Computed values

One Ar atom in a-Al2SiO5 (at one cell's bottleneck, in a ring of 5 Al, 2 Si and 7 O atoms, centred 1.48 Å from the nearest atom of the undisturbed glass, closest contact Ar to O 2.46 Å) was studied in r²SCAN on r²SCAN+rVV10 geometries (remark: not checked against measurements; a learned potential made the glass; bonds of the glass change; counted from a lower form of the glass), where its activation energy for diffusion, from the most stable site to the top of the easiest path through the glass equals 1.92 eV. One Ar atom in amorphous SiBCN with 8% H (modelled as Si28B24N54C8H10) was studied in r²SCAN on r²SCAN+rVV10 geometries (remark: not checked against measurements; the glass is a bond-switching model; in some cells counted from a lower form of the glass), where its median diffusion barrier over 5 cells (highest point on the lowest-barrier path through the glass, relative to the lowest-energy site) equals 1.78 eV. Within r²SCAN+rVV10, one CO molecule in organosilicate glass (SiCOH) with one methyl group to three Si (modelled as Si30C10O55H30) (at one cell's bottleneck, centred 1.69 Å from the nearest atom of the undisturbed glass, closest contact O to H 2.41 Å) (remark: not checked against measurements; the glass is a bond-switching model; a lower site may be missing) is found to have an activation energy for diffusion, from the most stable site to the top of the easiest path through the glass of 0.66 eV.